DFT results

MgZn3O4 [Pmn21], wavelength: 248 by HSE06 with independent particles → absorption coefficient at 248 nm on HSE06's bands 12.08 per μm, electronic permittivity by independent particles on HSE06's bands 3.22, Abbe number on HSE06's bands 21.7
In2TeS2 [Cc], wavelength: 248 by HSE06 with independent particles → absorption coefficient at 248 nm on HSE06's bands 70.02 per μm, electronic permittivity by independent particles on HSE06's bands 6.56
Ag₂BeSnS₄ [I4̄, No. 82], wavelength: 248 by HSE06 with independent particles → absorption coefficient at 248 nm on HSE06's bands 35.42 per μm, electronic permittivity by independent particles on HSE06's bands 5.88
Zn2WO4 [Imm2], wavelength: 248 by HSE06 with independent particles → absorption coefficient at 248 nm on HSE06's bands 20.89 per μm, electronic permittivity by independent particles on HSE06's bands 5.23